With LAK with a full core hole on r²SCAN geometries, we obtain for an O atom (neighbours Zn at 1.98 Å (which has 4 O), In at 2.09 Å (5 O), In at 2.16 Å (5 O), In at 2.16 Å (5 O)) in amorphous InGaZnO$_4$ (a-InGaZnO$_4$) (defect-free, quenched sample 1, 1 eV broadening, energy scale calibrated to ZnO's measured peak) (remark: such values missed their lab check; a learned potential made the glass) an onset of the O K-edge absorption (where the cross-section reaches 0.25 Mb) of 531.88 eV, a centroid of the O K-edge absorption (over 528 to 548 eV) of 538.61 eV, a peak energy of the O K-edge absorption (1st of 5 peaks) of 533.2 eV, a peak energy of the O K-edge absorption (2nd of 5 peaks) of 536.1 eV, a peak energy of the O K-edge absorption (3rd of 5 peaks) of 539.4 eV and a peak energy of the O K-edge absorption (4th of 5 peaks) of 542.0 eV.